First-principles data

## Zn2SiO4 (No. 122), native zinc interstitial
HSE06 results
remark: further charges may be stable
transition level ε(+/2+) measured from the VBM: 3.93 eV
transition level ε(+/2+) measured down from the CBM: 0.80 eV
transition level ε(0/+) measured from the VBM: 4.22 eV
transition level ε(0/+) measured down from the CBM: 0.52 eV

## NaCl-type SrS, phosphorus substitutional on sulfur
r2SCAN+rVV10 with HSE06 band edges results
transition level ε(+/3+) measured from the VBM: 0.35 eV
transition level ε(+/3+) measured down from the CBM: 3.10 eV
transition level ε(0/+) measured from the VBM: 0.62 eV
transition level ε(0/+) measured down from the CBM: 2.82 eV
transition level ε(-/0) measured from the VBM: 1.62 eV
transition level ε(-/0) measured down from the CBM: 1.83 eV